Calculated properties

| Crystal | Space group | Theory | ħω_p [eV] | rms electron group velocity at EF [×10⁵ m/s] | Electrical resistivity times electron MFP [×10⁻¹⁶ Ω m²] | ħω_p,min [eV] | Drude plasma energy (maximum over directions) [eV] | Product of resistivity and electron mean free path along the most favourable axis [×10⁻¹⁶ Ω m²] |
|---|---|---|---|---|---|---|---|---|
| CoNi2Sn4 | R-3m | r²SCAN | 3.70 | 4.84 | 19.4 | 2.10 | 4.29 | 14.9 |
| Ru2LaGeC | Cmcm | r²SCAN | 3.29 | 3.71 | 18.1 | 2.54 | 4.00 | 12.3 |
| Sn7Mg12Sr2 | P-6 | r²SCAN | 1.32 | 3.23 | 101 | 0.73 | 2.04 | 47.6 |
| AlPd2Sr3 | P21/c | r²SCAN | 1.92 | 2.57 | 36.9 | 1.77 | 2.14 | 30.5 |
| NbNiGe | Pnma | r²SCAN | 2.61 | 2.64 | 19.9 | 2.12 | 3.08 | 14.0 |
| PtDyGe | Pnma | r²SCAN | 4.01 | 5.47 | 17.7 | 3.43 | 4.87 | 11.9 |
| Au12In3Al | P4/mmm | r²SCAN | 7.43 | 11.4 | 10.6 | 7.32 | 7.49 | 10.3 |
| Sc2Mg3Zn2 | Cmmm | r²SCAN | 3.14 | 3.64 | 20.6 | 2.06 | 3.97 | 14.2 |
| TaMn2O5 | Cmcm | r²SCAN+U | 1.20 | 1.44 | 56.8 | 0.91 | 1.42 | 45.6 |
| Cu3SeS | P63mc | r²SCAN | 3.39 | 3.60 | 15.9 | 3.13 | 3.51 | 14.6 |
| Y8Ge3AsTe3 | R-3m | r²SCAN+rVV10 | 2.15 | 4.18 | 47.7 | 1.95 | 2.25 | 44.1 |
| CeRu2B2 | Fddd | r²SCAN | 1.72 | 1.35 | 26.1 | 1.45 | 1.88 | 23.3 |
| InZn4Sr2Si3 | P-4m2 | r²SCAN | 4.27 | 8.48 | 26.2 | 1.31 | 5.14 | 18.4 |
| Pt4Mg5Ge | P4/mmm | r²SCAN | 6.77 | 9.81 | 11.3 | 6.25 | 7.02 | 10.1 |
| RbPdH2 | Cmcm | r²SCAN | 2.93 | 6.84 | 43.3 | 0.75 | 4.84 | 17.2 |
| Ir2RuMg8 | Immm | r²SCAN | 3.61 | 5.00 | 20.1 | 2.86 | 4.29 | 14.7 |